Computed values

bare θ-TaN(0001), ending in Ta, Mo atom (in Cl2Mo; bonded to 2 Cl, and to 3 Ta of the surface) of reacted MoCl5 (split into Cl2Mo (on Ta) and 3 × Cl (on Ta)), coverage 1.12 × 10¹⁴ cm⁻² by RPBE ΔSCF on r²SCAN+rVV10 geometries (remark: not checked against measurements; the surface is metastable, as it has a lower form; other products may be lower; less sure for a transition metal in a compound) -> core-level Mo 3d5/2 binding-energy shift (relative to Mo bonded to 6 C in gaseous hexacarbonylmolybdenum, after adding the adsorbate-free surface's work function) -2.53 eV